According to r²SCAN, CaAl2TaS6 [P-1] has a density of 3.65 g/cm³, an energy above competing phases of 113 meV/atom and a cohesive energy of 4.89 eV/atom.
At the r²SCAN level, monoclinic In2MoO6 [P2_1/c] (nonmagnetic calculation) shows a density of 5.53 g/cm³ and a cohesive energy of 4.97 eV/atom.
At the PBEsol level, orthorhombic Sc3MnC4 [Immm] shows a density of 4.53 g/cm³, an energy above competing phases of -13 meV/atom and a states at Fermi level of 0.30 per eV per atom.
At the r2SCAN+rVV10 level, tetragonal SnTeO4 [I4/mcm] shows a density of 7.20 g/cm³, an energy above competing phases of 326 meV/atom and a cohesive energy of 4.11 eV/atom.
At the r²SCAN level, orthorhombic Mg3TaO5 [Pmma] shows a density of 5.70 g/cm³, an energy above competing phases of 110 meV/atom and a cohesive energy of 5.91 eV/atom.
At the r²SCAN level, orthorhombic Sr2Ge2Si [Cmcm] shows a density of 4.48 g/cm³, an energy above competing phases of 38 meV/atom, a cohesive energy of 3.75 eV/atom and a states at Fermi level of 0.31 per eV per atom.
At the r2SCAN+rVV10 level, monoclinic Ag4CoS3 [Pc] shows a density of 6.82 g/cm³, an energy above competing phases of 41 meV/atom, a cohesive energy of 3.57 eV/atom and a states at Fermi level of 0.13 per eV per atom.
At the r²SCAN level, orthorhombic ordered FeSn0.5Ge0.5 [P2_12_12] shows a density of 6.79 g/cm³, an energy above competing phases of 117 meV/atom, a cohesive energy of 4.05 eV/atom and a states at Fermi level of 0.36 per eV per atom.
According to r²SCAN, Sm4EuNi3C [Pmmn] has a density of 7.40 g/cm³, an energy above competing phases of 63 meV/atom and a states at Fermi level of 0.74 per eV per atom.
According to r2SCAN+U, trigonal Al3CrO6 [P-31c] has a density of 4.31 g/cm³ and an energy above competing phases of 48 meV/atom.
According to r2SCAN+rVV10, monoclinic CuMnVSe4 [Pm] has a density of 5.73 g/cm³, an energy above competing phases of 83 meV/atom, a cohesive energy of 3.99 eV/atom and a states at Fermi level of 0.36 per eV per atom.
At the r²SCAN level, Mo3BN5 [P-3] shows a density of 5.90 g/cm³, an energy above competing phases of 106 meV/atom, a cohesive energy of 5.86 eV/atom and a states at Fermi level of 0.18 per eV per atom.
At the r²SCAN level, orthorhombic Sr2ZrSe4 [Pbam] shows a density of 4.83 g/cm³, an energy above competing phases of 35 meV/atom and a cohesive energy of 4.77 eV/atom.
At the r²SCAN level, PtSiO4 [P-3] shows a density of 5.72 g/cm³, an energy above competing phases of 50 meV/atom and a cohesive energy of 5.39 eV/atom.
At the r²SCAN level, tetragonal Be8SiC5 [P-4m2] shows a density of 2.63 g/cm³, an energy above competing phases of 39 meV/atom and a cohesive energy of 5.48 eV/atom.
According to r²SCAN, TiVS2 [P63/mmc] has a density of 4.47 g/cm³, an energy above competing phases of 56 meV/atom, a cohesive energy of 5.25 eV/atom and a states at Fermi level of 0.18 per eV per atom.